crystal & space group & system & functional & remark & result \\
\hline
BaZnGe & P6$_3$/mmc, #194 & +1.6% equibiaxial strain in (0001) & r2SCAN & - & out-of-plane strain normal to (0001) -1.156 % \\
Nb$_5$Sn & Cmmm, #65 & - & r2SCAN & - & mass density 8.714 g/cm^3; mean NN distance 2.845 Å; unit-cell edge length a 4.624 Å; b 13.79 Å; lattice constant c 3.485 Å; average first-shell bond length around the Nb site 3.051 Å \\
Ge$_2$Si$_2$C & R3m, #160 & -1.2% equibiaxial strain in (0001) & HSE06 & - & theoretical band gap 0.0 eV \\
TaZrWMo & F-43m, #216 & - & r2SCAN & without LO-TO splitting & ω$_{max}$(Γ) 221 cm^-1 \\